Computed values

GGA-PBE run on orthorhombic Hf2Ti2NbC2N3 (Imm2, No. 44) finished: D(E) averaged from about 0.4 eV below to about 0.4 eV above EF = 0.345 states/eV per atom
PET-OMat-S (machine-learned potential) run on rhombohedral gallium aluminum sulfide GaAlS3 (R3c, No. 161) finished: cell volume per atom = 18.1 Å^3/atom
GGA-PBEsol run on In2SeS, point defect P_Se in a sheet, 1 in 9 (remark: doubtful) finished: IP = 5.95 eV
HSE06@PBE run on SrCaGe (Pnma), (001) surface, 18.4 Å film finished: IP = 2.66 eV
GGA-PBEsol run on orthorhombic sodium lithium gallium arsenide Na2LiGaAs2 (Cmce, No. 64) (remark: doubtful: it includes the strain energy of another functional's geometry) finished: heat of formation = -0.54 eV/atom
HSE run on orthorhombic MoSeTe (Pnma, No. 62), two-dimensional crystal, 1 layer finished: electron affinity (EA) = 3.66 eV
GGA-PBE run on beta-silicon nitride (P63/m, No. 176) finished: unit-cell edge length a = 7.661 Å, lattice constant c = 2.926 Å [lab value: a = 7.607, c = 2.911 Å (β)]
GGA-PBEsol run on monoclinic silicon carbide (C2, No. 5), point defect V_Si× (site 2 of 3), 30-atom cell finished: largest displacement of a host atom = 0.286 Å
GGA-PBEsol run on tetragonal yttrium scandium nitride Y2Sc3N5 (I4/mmm, No. 139) finished: heat of formation = -1.95 eV/atom
revTPSS run on rhombohedral Al2PAs (R3m, No. 160) finished: me* = 0.32 mₑ
GGA-PBEsol run on MgCd3O4 (Pm-3m) (remark: doubtful: the cell and its end members may not have kept one structure) finished: energy relative to the composition-weighted average of CdO and MgO in their Fm-3m forms = 87.78 meV per atom
rev-vdW-DF2 run on trigonal MnHgSeTe (P3m1, No. 156), (11-20) surface plane, 8.8 Å film (remark: not the ground state) finished: electron affinity (EA) = 4.88 eV
RPBE run on hexagonal titanium indium aluminum carbide Ti4InAlC2 (P-6m2, No. 187), point defect Al_Ti× (site 1 of 2), 32-atom cell, from the pure elements (remark: doubtful: it includes the strain energy of another functional's geometry) finished: energy of formation = 1.85 eV
GGA-PBEsol run on GaAlPSb (P3m1), (11-20) surface, 4.1 Å film finished: IP = 5.47 eV
GGA-PBE run on hexagonal vanadium tungsten nitride VWN2 (P-6m2, No. 187) finished: cell volume per atom = 9.5 Å^3/atom
AM05 run on monoclinic scandium indium aluminum oxide ScInAl2O6 (Cm, No. 8) finished: cell volume per atom = 11.6 Å^3/atom
GGA-PBEsol run on NbMoCr2Al2C2 (P3m1), neutral C vacancy (next to 3 Cr and 3 Mo), 32-atom cell (remark: doubtful: the average over energy may be far from the value at the Fermi level itself, and can even change the other way) finished: D(E) averaged from about 0.4 eV below to about 0.4 eV above EF = 0.600 states/eV per atom
GGA-PBEsol run on tetragonal lanthanum palladium germanide LaPd2Ge2 (I4/mmm, No. 139), (100) surface plane, 6.5 Å film finished: D(E) averaged from about 0.2 eV below to about 0.2 eV above EF = 0.863 states/eV per atom
GGA-PBEsol run on Co2PdNi (Pmmm), (110) surface, 4.2 Å film finished: magnetic moment per atom = 1.18 Bohr magnetons per atom
r²SCAN run on LuNi2B2C (I4/mmm) finished: heat of formation = -0.58 eV/atom
GGA-PBEsol run on rhombohedral In5P3As2 (R3m, No. 160) finished: heat of formation = -0.19 eV/atom
GGA-PBEsol run on carbon, point defect B_C in a sheet, under +2% of biaxial strain in its plane, 5.56% B finished: thickness between the outermost atoms = 0.000 Å, ⟨dNN⟩ (dopant site, 3-fold coordination) = 1.508 Å, relative variation of the area per atom = 0.000 %
DFT-LDA run on BiSbTe3, neutral Bi-on-Sb antisite in a sheet, 20-atom cell finished: calculated largest energy gap near the Fermi level = 0.844 eV, calculated HOMO-LUMO gap = 0.844 eV
PBE+D3(BJ) run on corundum-type In2O3 (R-3c), (0001) surface, 4.9 Å film finished: IP = 5.48 eV [lab value: In2O3 (Ia-3): ionisation energy = 8.15 eV]